formula & symmetry & method & bulk modulus [GPa] \\
\hline
ordered Hf$_{2.5}$Ti$_{0.5}$Sn & No. 139 & PBEsol & 119 \\
CaGe$_2$PdRh & No. 119 & HSE06 & 104 \\
ZnAlSbS & R3m & PBEsol & 57 \\
CuHf$_4$Zr & No. 123 & SevenNet-l3i5 (machine-learned potential) & 97 \\
AlAsGa$_4$P$_4$ & No. 44 & PBEsol & 82 \\
BiLaO$_6$Sc$_2$ & No. 9 & MACE-MPA-0 (machine-learned potential) & 103 \\
CSi$_3$ & No. 157 & r2SCAN & 140 \\
CdZnO2 & P-4m2 & PBEsol & 123 \\
Al$_2$As$_3$Ga & No. 36 & GFN1-xTB (tight binding) & 63 \\
AgGeNO & No. 26 & MACE-MPA-0 (machine-learned potential) & 68 \\
Mo$_2$NZr & No. 129 & PBEsol & 262 \\
Bi$_2$Cr$_3$ & No. 166 & PBEsol & 84 \\